Calculations on PtPdZnGa (P4mm, no. 99) (at the lattice parameters of PtPdAgGa) with PET-OMAD-S (machine-learned potential) yield a modulus of rigidity (Hill average) of 35.75 GPa, a modulus of elasticity (Hill average) of 97.71 GPa, a single-crystal elastic constant C11 of 176.1 GPa, a single-crystal elastic constant C12 of 89.36 GPa, a single-crystal elastic constant C13 of 106.1 GPa and a single-crystal elastic constant C33 of 145.7 GPa.